## Si in Fd-3m, recoiling Si atom, bonded to 4 Si, 144-atom cell at 0 K, kicked along [0.77 -1 0.16], 43° from pointing at a bonded neighbour, on a line that passes 0.7 Å from the Si atom 3.8 Å ahead, one trajectory after a recoil of 14.3 eV
r2SCAN molecular dynamics results
PKA kinetic energy at t = 3.42 fs: 13.58 eV
PKA kinetic energy at t = 5.77 fs: 12.39 eV
PKA kinetic energy at t = 8.25 fs: 10.87 eV
PKA kinetic energy at t = 10.9 fs: 9.44 eV
PKA kinetic energy at t = 16.7 fs: 8.05 eV
PKA kinetic energy at t = 24.54 fs: 6.40 eV

## silicon carbide in P6₃mc, primary knock-on silicon atom, 4H stacking, 192-atom box at 0 K, single recoil event with 24.8 eV transferred to an atom bound to 4 carbon atoms on one of the crystallographically distinct sites, knock-on direction tilted about 3° from [10-10] and 17° from aiming at a bonded neighbour, with the C atom 1.8 Å ahead lying 0.5 Å off the recoil line
r2SCAN molecular dynamics results
PKA kinetic energy at t = 3.45 fs: 21.04 eV
PKA kinetic energy at t = 5.19 fs: 15.61 eV
PKA kinetic energy at t = 8.02 fs: 7.22 eV
PKA kinetic energy at t = 10.78 fs: 4.16 eV
PKA kinetic energy at t = 16.79 fs: 1.99 eV
PKA kinetic energy at t = 24.45 fs: 0.83 eV